Simulation summary

Calculations on Pd3IrAs8 [R-3, rhombohedral] with hybrid DFT (HSE06) (remark: doubtful: it includes the strain energy of another functional's geometry) yield a ΔHf of -0.47 eV atom⁻¹.

Calculations on Ru4CaBa3O12 [Amm2, orthorhombic] with SevenNet-0 (machine-learned potential) yield a ΔHf of -1.75 eV atom⁻¹.

With hybrid DFT (HSE06), we obtain for RhNbAs2 [Pnma, orthorhombic] (remark: doubtful: it includes the strain energy of another functional's geometry) a ΔHf of -0.78 eV atom⁻¹.

Calculations on Ta5Nb [R-3m] with MACE-MPA-0 (machine-learned potential) yield a ΔHf of 0.15 eV atom⁻¹.

Calculations on Ca2MoN3 [P-1] with hybrid DFT (HSE06) yield a ΔHf of -0.91 eV atom⁻¹.

With r2SCAN+D3(BJ), we obtain for a sheet of ReMoS2Se2 [Pm, monoclinic] (1-layer) a ΔHf of -0.51 eV atom⁻¹.

Calculations on RuTaO4 [I4_1md, tetragonal] with r2SCAN+rVV10 yield a ΔHf of -2.26 eV atom⁻¹.

With MS-B86bl, we obtain for Ga2Pt2Ca [I4/mmm, tetragonal] (remark: doubtful: it includes the strain energy of another functional's geometry) a ΔHf of -0.84 eV atom⁻¹.

Calculations on IrKCs2H6 [Fm-3m, cubic] with SCAN (remark: doubtful: it includes the strain energy of another functional's geometry) yield a ΔHf of -0.46 eV atom⁻¹.

With DFT-PBEsol, we obtain for Ti2ZnAl3 [Cmmm] a ΔHf of -0.41 eV atom⁻¹.

Calculations on Ni4Ti2ZrSi4 [Immm, orthorhombic] with PET-OMat-S (machine-learned potential) yield a ΔHf of -0.83 eV atom⁻¹.

Calculations on AlPt2Hf2Sb [I-42d, tetragonal] with LAK (remark: doubtful: it includes the strain energy of another functional's geometry) yield a ΔHf of -1.10 eV atom⁻¹.